Formula; System; Theory; Remark; Result
Mo_Ti in a-Ti₃₈B₂₅N₃₇; averaged over sites; RPBE on r2SCAN geometries; "not checked against measurements; a learned potential made the glass; sites were chosen for an easy hop of the host's atom"; attractive interaction energy with a neighbouring Ti vacancy (negative if repulsive) -0.18 eV
Cu_Ti in a-Ti₄₂Si₈N₅₀; averaged over sites; PBEsol on r2SCAN geometries; "not checked against measurements; a learned potential made the glass; some hops differ from the host atom's; sites were chosen for an easy hop of the host's atom"; attractive interaction energy with a neighbouring Ti vacancy (negative if repulsive) 0.21 eV
Ta_Ti in a-TiSi; averaged over sites; PBEsol on r2SCAN geometries; "not checked against measurements; a learned potential made the glass; sites were chosen for an easy hop of the host's atom"; "attractive interaction energy with a neighbouring Ti vacancy (negative if repulsive) 0.00 eV; jump barrier into an adjacent titanium vacancy 1.18 eV; ΔQ relative to Ti self-diffusion (ΔEm − Eb, vacancy mechanism, Eb > 0 for attraction) 0.29 eV"
Si_Ti in a-Ti₃₈B₂₅N₃₇; averaged over sites; PBEsol on r2SCAN geometries; "not checked against measurements; a learned potential made the glass; some hops don't start from their lowest state; sites were chosen for an easy hop of the host's atom"; "attractive interaction energy with a neighbouring Ti vacancy (negative if repulsive) 0.29 eV; jump barrier into an adjacent titanium vacancy 0.98 eV; ΔQ relative to Ti self-diffusion (ΔEm − Eb, vacancy mechanism, Eb > 0 for attraction) -0.56 eV"
Rh_Ti in a-TiSi; averaged over sites; RPBE on r2SCAN geometries; "not checked against measurements; a learned potential made the glass; some hops differ from the host atom's; some hops don't start from their lowest state; sites were chosen for an easy hop of the host's atom"; "attractive interaction energy with a neighbouring Ti vacancy (negative if repulsive) -0.11 eV; ΔQ relative to Ti self-diffusion (ΔEm − Eb, vacancy mechanism, Eb > 0 for attraction) -0.03 eV"
Pt_Ti in a-TiN; averaged over sites; RPBE on r2SCAN geometries; "not checked against measurements; a learned potential made the glass; some hops differ from the host atom's; sites were chosen for an easy hop of the host's atom"; "attractive interaction energy with a neighbouring Ti vacancy (negative if repulsive) -0.23 eV; ΔQ relative to Ti self-diffusion (ΔEm − Eb, vacancy mechanism, Eb > 0 for attraction) -0.42 eV"
Ir_Ti in a-Ru₅₀Ti₅₀; averaged over sites; DFT-r2SCAN; "not checked against measurements; a learned potential made the glass; only 1 site gave a value; sites were chosen for an easy hop of the host's atom"; "attractive interaction energy with a neighbouring Ti vacancy (negative if repulsive) 0.11 eV; jump barrier into an adjacent titanium vacancy 1.53 eV"
Mg on Ti's site in amorphous Ti42C17N41; mean over sites; PBEsol on r2SCAN geometries; "not checked against measurements; a learned potential made the glass; some hops differ from the host atom's; sites were chosen for an easy hop of the host's atom"; "attractive interaction energy with a neighbouring Ti vacancy (negative if repulsive) 0.21 eV; ΔQ relative to Ti self-diffusion (ΔEm − Eb, vacancy mechanism, Eb > 0 for attraction) -1.15 eV"